Calculated properties

Cs2MgIBr3 [Immm] / r2SCAN / electron effective mass 0.40 m_e
stannite Ag2ZnSiS4 / r²SCAN+SOC / electron effective mass 0.23 m_e
Sr3CaCl8 [Pm-3m] / mBEEF / electron effective mass 0.61 m_e
Ag2TeI6 [R-3] / r²SCAN+D3(BJ) / electron effective mass 1.53 m_e
CsTlTe (cesium thallium telluride) [P3m1] / PBEsol / electron effective mass 0.89 m_e
Sr6SnO8 (strontium tin oxide) [Fm-3m] / mTASK / electron effective mass 0.51 m_e
Sr2TlInCl6 (strontium thallium indium chloride) [R3] / vdW-DF-cx / electron effective mass 0.99 m_e
BaSrSi (barium strontium silicide) [F-43m] / MS-PBEl / electron effective mass 1.11 m_e
Ba2Mg4P2SbAs [I4mm] / LAK / electron effective mass 0.34 m_e
Ba2CuAgO3 (barium copper silver oxide) [Cm] / PBEsol / electron effective mass 0.78 m_e
HfZrPtS6 (hafnium zirconium platinum sulfide) [P3m1] / LDA / electron effective mass 0.58 m_e
Ti2Pt2InSb (titanium platinum indium antimonide) [I-42d] / PBEsol (remark: doubtful) / electron effective mass 0.69 m_e